Simulation summary

PBEsol on HSE06 geometries predicts that a Ti interstitial defect (Ti_i) in m-HfO2 (charge -1, spin 1/2, about C1 symmetry, nucleus: Hf with 7 O at 2.03 to 2.25 Å, 5.15 Å from the atom with the most spin) (remark: hardly checked against measurements for such a metal; the orbital term is left out, and may be large; the isotropic part lacks core polarization) has an isotropic hyperfine coupling constant of ¹⁷⁷Hf of 18.0 MHz and a dipolar ¹⁷⁷Hf hyperfine coupling constant T (A∥ = a_iso + 2T) of 0.43 MHz. r2SCAN on HSE06 geometries gives a substitutional B impurity at the Si site (B_Si) in zircon-type HfSiO4 (charge 0, spin 1/2, about Cs symmetry, nucleus: Hf with 8 O at 2.12 to 2.31 Å, 4.42 Å from the atom with the most spin) (remark: the isotropic part lacks core polarization) an isotropic hyperfine coupling constant of ¹⁷⁷Hf of -2.41 MHz and a dipolar ¹⁷⁷Hf hyperfine coupling constant T (A∥ = a_iso + 2T) of -0.08 MHz. HSE06 gives a Hf monovacancy (V_Hf) in ordered Hf0.5Zr0.5O2 (space group Pc, #7) (polar orthorhombic phase, Hf and Zr in alternate (001) planes, charge -3, spin 1/2, about C1 symmetry, nucleus: Hf with 7 O at 2.02 to 2.24 Å, 2.11 Å from the atom with the most spin) (remark: this charge is never the stable one; the isotropic part lacks core polarization) an isotropic hyperfine coupling constant of ¹⁷⁷Hf of -21.1 MHz and a dipolar ¹⁷⁷Hf hyperfine coupling constant T (A∥ = a_iso + 2T) of 1.02 MHz.